First-principles data

Calculations on the (010) facet of InGaB₂As₄ (space group P1) (slab thickness = 9.2 Å) with r2SCAN meta-GGA yield a surface energy γ of 0.55 J/m².
With DFT (PBEsol), we obtain for the (100) facet of ordered Hf₀.₄Zr₀.₆C (space group C2/m) (slab thickness = 9.5 Å) a surface energy γ of 4.00 J/m².